Mo(CO)6 adsorbed on a full inhibitor layer of butyl(dimethylamino)dimethylsilane (bound by SiMe2(nBu)(NMe2) → SiC8H20N* + ½ H2; 2.0 per nm²), less one molecule per cell, on clean (110) surface of tungsten (supercell area of 1.48 nm²) was studied in r2SCAN+rVV10 (remark: its electronic state is in doubt), where its minimum O(molecule)–W(surface) distance equals 3.64 Å, its z-position of the precursor Mo relative to the top heavy atom of the undisturbed layer equals 1.4 Å and its Bader charge of the adsorbate equals -0.05 e.